DFT results

hydroxylated α-quartz SiO2(0001) with 9.7 geminal silanols per nm², etch step (*O)2Si(OH)2 + HF(g) → (*O)SiF(OH)2 + *OH (HF breaking the Si-O back bond, with a neighbouring group of the surface as the proton's relay), 1.44 nm² cell by RPBE//r2SCAN+rVV10 (remark: r2SCAN+rVV10 missed its lab check on barriers; a higher saddle may lie on the way) => activation energy from the adsorbed state 2.04 eV, energy of the TS referenced to the separated reactants 1.75 eV, reverse reaction barrier 0.96 eV
hydrogen-terminated Si(001)-2×1 surface with SB steps in the non-rebonded configuration, reaction BCl3(g) + H* → BCl2* + HCl(g) (exchange with a surface group; the two bonds swap partners) at a surface Si atom at a step's edge, 4.73 nm² cell by ωB97M-V//r2SCAN+rVV10 with a CCSD(T) cluster correction (remark: not checked against measurements) => activation energy from the adsorbed state 2.21 eV, apparent barrier referenced to separated reactants 1.86 eV, reverse reaction barrier relative to the adsorbed product state 1.58 eV, overall energy barrier including desorption (largest rise from any state to a later one) 2.21 eV